AB-type thermal ALD of Ru on Ru(0001) (A = [RuCl2(CO)3]2, B = SiH4), doses: 10 Pa for 2 s then 100 Pa for 10 s, with 5 s purges | a mean-field microkinetic model on optB88-vdW//rev-vdW-DF2 (worse than guessing on published processes) (remark: this model missed its lab check; the model has no sink for the precursor's carbon, so any that stays limits growth; some by-products' volatility is assumed) | lowest temperature of the ALD window (scanned from 50 to 400 °C): 125 °C
thermal ALD of Rh on Rh(111) from [RhCl(PF3)2]2, then HI, then H2, doses: 10 Pa for 2 s then 100 Pa for 10 s then 100 Pa for 10 s, with 5 s purges | a mean-field microkinetic model on optB88-vdW//rev-vdW-DF2 (worse than guessing on published processes) (remark: this model missed its lab check) | lowest temperature of the ALD window (scanned from 50 to 400 °C): 75 °C | highest temperature of the ALD window (scanned from 50 to 400 °C): 400 °C
thermal ALD of Ir on Ir(211) using CpIr(COD) and H$_{2}$O, doses: 10 Pa for 2 s then 100 Pa for 10 s, with 5 s purges, cod: 1,5-cyclooctadiene | a mean-field microkinetic model on r2SCAN+rVV10//rev-vdW-DF2 (worse than guessing on published processes) (remark: this model missed its lab check; every site acts as a step edge in the model; the model has no sink for the precursor's carbon, so any that stays limits growth) | lowest temperature of the ALD window (scanned from 50 to 400 °C): 300 °C
MoCl$_{5}$/B$_{2}$H$_{6}$ thermal ALD process for Mo on Mo(321), doses: 10 Pa for 2 s then 100 Pa for 10 s, with 5 s purges | a mean-field microkinetic model on optB88-vdW//rev-vdW-DF2 (worse than guessing on published processes) (remark: this model missed its lab check; every site acts as a step edge in the model; saturation is unsure, as dense layers rebuild the surface) | lowest temperature of the ALD window (scanned from 50 to 400 °C): 225 °C | highest temperature of the ALD window (scanned from 50 to 400 °C): 400 °C
thermal ALD of NbSi2 on Si-terminated NbSi2(10-12) from NbF5, then SiH2Cl2, doses: 10 Pa for 2 s then 100 Pa for 10 s, with 5 s purges | a mean-field microkinetic model on optB88-vdW//rev-vdW-DF2 (worse than guessing on published processes) (remark: this model missed its lab check; some by-products' volatility is assumed; saturation is unsure, as dense layers rebuild the surface; a dose's limit may be the assumed depth at some temperatures) | lowest temperature of the ALD window (scanned from 50 to 400 °C): 250 °C | highest temperature of the ALD window (scanned from 50 to 400 °C): 400 °C
thermal ALD of IrAl on Al/Ir-terminated IrAl(110) from IrCl(CO)3, then Al(CH3)2Cl, then H2, doses: 10 Pa for 2 s then 100 Pa for 10 s then 100 Pa for 10 s, with 5 s purges | a mean-field microkinetic model on RPBE//rev-vdW-DF2 (worse than guessing on published processes) (remark: this model missed its lab check; growth from the precursor alone may be false; the model has no sink for the precursor's carbon, so any that stays limits growth; saturation is unsure, as dense layers rebuild the surface; a dose's limit may be the assumed depth at some temperatures) | lowest temperature of the ALD window (scanned from 50 to 400 °C): 325 °C